Formula & Space group & System & Method & Result \\
\hline
monoclinic Al$_{4}$SnO$_{7}$ & No. 15 & - & r²SCAN+rVV10 & E$_{f}$ -2.90 eV atom⁻¹ \\
orthorhombic Sr$_{2}$Bi$_{2}$S$_{5}$ & No. 62 & - & r2SCAN & computed band gap 1.80 eV \\
AgIn3Sb2Te2 & P-4m2 & interstitial Co & the study of a defect (r²SCAN+rVV10, against HSE06's band edges) & ΔH$_{f}$ of the defect at E$_{F}$ = E$_{VBM}$ + E$_{g}$/2 in its most favorable growth limit 2.07 eV; interstitial formation energy at mid-gap (elemental reference) 1.46 eV \\
monoclinic ScRh$_{16}$Pt$_{7}$ & No. 8 & - & r2SCAN & theoretical density 14.75 g/cc; energy relative to competing phases 70 meV atom⁻¹; cohesive energy 5.58 eV atom⁻¹; DOS at the Fermi level 1.36 per eV per atom \\
tetragonal MgAl$_{2}$SnN$_{4}$ & No. 121 & - & r2SCAN & E$_{f}$ -1.01 eV atom⁻¹ \\
orthorhombic disilver chromate & - & - & r2SCAN & net magnetic moment μ 0.00 μ_B/atom \\
tetragonal InSi$_{2}$Sb & No. 122 & - & r²SCAN+rVV10 & net magnetic moment μ 0.00 μ_B/atom \\
tetragonal Sr$_{4}$Bi$_{2}$S & No. 139 & - & HSE06 & computed band gap 0.88 eV \\
monoclinic K$_{3}$LiPtO$_{4}$ & No. 15 & - & HSE06 & computed band gap 1.59 eV \\
tetragonal LaSnO(201) surface & No. 129 & - & r²SCAN+rVV10 & electron work function 3.12 eV \\
rhombohedral NdGaTe$_{2}$ & No. 166 & - & r2SCAN & theoretical density 5.88 g/cc; energy relative to competing phases 111 meV atom⁻¹ \\
orthorhombic CePt$_{2}$Au$_{3}$(110) surface & No. 44 & - & r2SCAN & specific surface energy 1.30 J/m² \\